Computed values

r2SCAN with spin-orbit coupling, ΔSCF run on Mg5SeS4 [No. 139] finished: Stokes shift of Sb³⁺ = 0.80 eV
r2SCAN with spin-orbit coupling, ΔSCF run on Mg4TeSe3 [Pmn21], ion: Sb3+, site: Mg3 finished: Stokes shift of Sb³⁺ = 0.92 eV